Calculated properties

TASK run on vacant O site near the interface of (001)-oriented monoclinic ZrO2 on amorphous SiO2, 0.6 Å into the amorphous SiO2 from interface 2, at a site bonded to 1 Si + 1 Zr (remark: one site in one model; a metastable level in HSE06; the same calculation in HSE06 missed its lab check) finished: CTL (+1/0) relative to the m-ZrO2 VBM = 2.81 eV